DFT results

We ran DFT-HSE06 on C_Si near the nitrided SiO₂/4H-SiC(11-20) heterointerface (2.3 Å into 4H-SiC from interface 1, site bonded to 3 C + 1 N) (remark: one site in one model; this method missed its lab check) and found that its C-13 Fermi contact hyperfine constant A_iso of the most spin-polarized atom, charge state -1 is 122.9 MHz.